Calculated properties

| Compound | Space group | Functional | Remark | Mean electron mass [m_e] |
|---|---|---|---|---|
| AlZn2AgSe3S | Cm, #8 | DFT (PBEsol) | - | 0.12 |
| GaAl2As3 (gallium aluminum arsenide) | C2221, #20 | PBEsol+D3(BJ) | doubtful | 0.32 |
| Na2HfWO6 | R-3 | DFT (r2SCAN) | doubtful | 0.56 |
| BaSI | Immm, #71 | DFT (r2SCAN) | - | 0.81 |